Task: estimate the SevenNet-l3i5 (machine-learned potential) result for ordered Zr$_{0.5}$Ti$_{3.5}$AuAg [I4mm, #107] (+2.25% biaxial strain in (001), no Poisson relaxation).
Answer: E$_{strain}$ 13.96 meV per atom and avg. in-plane stress (+ = tension) 5.305 GPa

Task: estimate the rev-vdW-DF2 result for Bi4As2Se3 [P-3m1] (-1.5% uniaxial strain along [1-100]).
Answer: E$_{strain}$ 1.452 meV per atom and uniaxial stress (+ tensile, − compressive) -1.090 GPa

Task: estimate the PET-OMAD-S (machine-learned potential) result for ordered Cd$_{0.6}$Zn$_{0.4}$Te [Cm, #8] (+0.8% biaxial strain parallel to (100)).
Answer: E$_{strain}$ 0.905 meV per atom and avg. in-plane stress (+ = tension) 0.559 GPa

Task: estimate the rVV10 result for fcc Ar [Fm-3m] (+1.6% biaxial strain in the (111) plane).
Answer: E$_{strain}$ 0.414 meV per atom and avg. in-plane stress (+ = tension) 0.154 GPa

Q: What does EAM (force field) give for Ta7W [Cmmm] (+2% uniaxial strain along [100])?
A: The E$_{strain}$ is 3.369 meV per atom and the uniaxial stress (+ tensile, − compressive) is 3.089 GPa.

Task: estimate the PET-OMAD-S (machine-learned potential) result for TiNb3CN3 [P3m1] (+1.6% biaxial strain in the (0001) plane, other dimensions held).
Answer: E$_{strain}$ 8.893 meV per atom and avg. in-plane stress (+ = tension) 8.241 GPa

Task: estimate the PET-OMat-S (machine-learned potential) result for IrBa$_2$O$_4$ [I4/mmm, #139] (+2% biaxial strain in (001), no Poisson relaxation).
Answer: E$_{strain}$ 9.634 meV per atom and avg. in-plane stress (+ = tension) 4.495 GPa

Task: estimate the PET-OMat-S (machine-learned potential) result for MoRu5 [Cmmm] (+2% biaxial strain in the (001) plane, other dimensions held).
Answer: E$_{strain}$ 20.55 meV per atom and avg. in-plane stress (+ = tension) 11.17 GPa

Q: What does DFT-r2SCAN give for ordered Cd$_{0.25}$Hg$_{0.5}$Zn$_{0.25}$Te [I$\bar{4}$, #82] (+0.8% biaxial strain parallel to (001))?
A: The E$_{strain}$ is 0.531 meV per atom and the avg. in-plane stress (+ = tension) is 0.349 GPa.

Task: estimate the DFT-r2SCAN result for Al$_4$Pd$_5$Mg [P4/mmm, #123] (-1% biaxial strain parallel to (100)) (remark: doubtful).
Answer: E$_{strain}$ 1.291 meV per atom

Task: estimate the rSCAN result for Au [Fm$\bar{3}$m, #225] (+1.5% biaxial strain in (111), no Poisson relaxation) (remark: doubtful).
Answer: E$_{strain}$ 7.079 meV per atom

Q: What does MACE-MPA-0 (machine-learned potential) give for PdHf$_2$N [Cmcm, #63] (+2% [100] uniaxial strain)?
A: The E$_{strain}$ is 3.920 meV per atom and the uniaxial stress (+ tensile, − compressive) is 4.178 GPa.

Task: estimate the MACE-MPA-0 (machine-learned potential) result for SrMgO4 [C2] (+0.5% biaxial strain in the (100) plane).
Answer: E$_{strain}$ 0.322 meV per atom and avg. in-plane stress (+ = tension) 0.809 GPa

Task: estimate the DFT-PBEsol result for Bi$_2$ZnBa$_2$ [Ibam, #72] (-1.2% [010] uniaxial strain).
Answer: E$_{strain}$ 1.168 meV per atom and uniaxial stress (+ tensile, − compressive) -0.818 GPa

Task: estimate the PET-OMat-S (machine-learned potential) result for Sc$_3$Se$_2$S$_2$ [C2/m, #12] (+2% [010] uniaxial strain).
Answer: E$_{strain}$ 2.390 meV per atom and uniaxial stress (+ tensile, − compressive) 1.710 GPa

Task: estimate the DFT-PBEsol result for Mo$_2$La$_2$C$_3$ [C2/m, #12] (+3% biaxial strain in (100), no Poisson relaxation).
Answer: E$_{strain}$ 22.36 meV per atom and avg. in-plane stress (+ = tension) 7.065 GPa

Q: What does MACE-MPA-0 (machine-learned potential) give for GaCo$_3$Fe$_2$ [P$\bar{3}$m1, #164] (+2% biaxial strain parallel to (0001))?
A: The E$_{strain}$ is 12.79 meV per atom and the avg. in-plane stress (+ = tension) is 8.403 GPa.

Q: What does PET-OMat-S (machine-learned potential) give for Fe$_7$Hf$_2$ [C2/m, #12] (applied [100]–[010] shear of +2.25%)?
A: The E$_{strain}$ is 1.108 meV per atom and the shear component of the stress tensor is 1.196 GPa.

Q: What does PET-OMAD-S (machine-learned potential) give for Ti$_2$ZrN$_3$ [I4/mmm, #139] (uniaxial strain ∥ [110]: -2.25%, transverse dimensions constant)?
A: The E$_{strain}$ is 9.702 meV per atom and the uniaxial stress (+ tensile, − compressive) is -14.15 GPa.

Task: estimate the rigid-ion Morse (force field) result for ordered Sn$_{0.75}$Ge$_{0.25}$O$_2$ [Pmmm, #47] (+1% biaxial strain in (010), no Poisson relaxation).
Answer: E$_{strain}$ 3.859 meV per atom and avg. in-plane stress (+ = tension) 5.322 GPa

Q: What does rigid-ion Morse (force field) give for Ti$_2$ZrAl$_4$O$_{12}$ [R$\bar{3}$, #148] (uniaxial strain ∥ [11$\bar{2}$0]: +3%, transverse dimensions constant)?
A: The E$_{strain}$ is 10.89 meV per atom and the uniaxial stress (+ tensile, − compressive) is 11.54 GPa.

Q: What does GFN1-xTB (tight binding) give for ordered GaP$_{0.6}$As$_{0.4}$ [C2, #5] (applied [010]–[001] shear of +1.12%)?
A: The E$_{strain}$ is 0.391 meV per atom and the shear component of the stress tensor is 0.494 GPa.

Q: What does DFT-r2SCAN give for Cu$_3$Au [I4/mmm, #139] (uniaxial strain ∥ [001]: +4.5%, transverse dimensions constant) (remark: doubtful)?
A: The E$_{strain}$ is 14.03 meV per atom.

Task: estimate the PET-OMat-S (machine-learned potential) result for Ga$_2$NiBa [Cmcm, #63] (applied [001]–[010] shear of +2.25%).
Answer: E$_{strain}$ 0.446 meV per atom and shear component of the stress tensor 0.349 GPa